| compound | system | method | remark | thermochemical reaction threshold ΔE(0 K) [eV] |
|---|---|---|---|---|
| gas-phase dissociative electron attachment e⁻ + Al(vinyl)Cl2 → Al(vinyl)Cl⁻ + Cl | - | B2GP-PLYP-D3(BJ)//ωB97X-D3(BJ) | not checked against measurements | 3.48 |
| gas-phase dissociative electron attachment e⁻ + SiH2(NMe3) → SiH(NMe3)⁻ (as loosely held pieces) + H | - | B2GP-PLYP-D3(BJ)//ωB97X-D3(BJ) | not checked against measurements; a ground state's spin is unsure | 3.26 |
| gas-phase dissociative electron attachment e⁻ + GaMeBr → GaBr + CH3⁻ | - | B2GP-PLYP-D3(BJ)//ωB97X-D3(BJ) | not checked against measurements | 0.89 |
| the gas-phase ion-pair formation e⁻ + Si2H5Cl → SiH2ClSiH2⁺ (rearranged) + H⁻ + e⁻ | parent molecule: chlorodisilane | PBE0-D3(BJ)//ωB97X-D3(BJ) | not checked against measurements | 10.28 |
| the gas-phase dissociative electron attachment e⁻ + RuO2I2 → RuO2I + I⁻ | - | B2GP-PLYP-D3(BJ)//ωB97X-D3(BJ) | not checked against measurements | -1.03 |
| gas-phase ion-pair formation e⁻ + SiMe2(SiMe3) → SiMe(SiMe3)⁺ + CH3⁻ + e⁻ | - | ωB97M-V//ωB97X-D3(BJ) | not checked against measurements | 9.76 |
| gas-phase dissociative ionization e⁻ + Si(O)HMe → Si(O)H⁺ (rearranged) + CH3 + 2 e⁻ | - | B2GP-PLYP-D3(BJ)//ωB97X-D3(BJ) | not checked against measurements | 9.82 |
| the gas-phase ion-pair formation e⁻ + Ru(CO)(PH3) → Ru(PH3)⁻ + CO⁺ + e⁻ | - | CCSD(T)//ωB97X-D3(BJ) | not checked against measurements; a ground state's spin is unsure | 15.32 |